Compound & Case & Method & Remark & E$_{ads}$ of the reactant prior to reaction (more negative = stronger binding) [eV] & Energy of the separated products relative to the separated reactants [eV] & Reaction energy from the separated reactants to the adsorbed products, before desorption [eV] & Product desorption energy [eV] \\
\hline
a-SiO$_2$ surface, F surface density 4.1 nm⁻² & ligand transfer F* + Si(CH3)3(NMe2) → NMe2* + SiF(CH3)3, which hands NMe2 to a top Si atom (originally bonded to 3 O and 1 F), 1.45 nm² cell & rev-vdW-DF2//r2SCAN+rVV10 & not checked against measurements; one patch of a glass that a learned potential made; the surface is metastable, as it has a lower form & -0.45 & -0.36 & -0.43 & 0.07 \\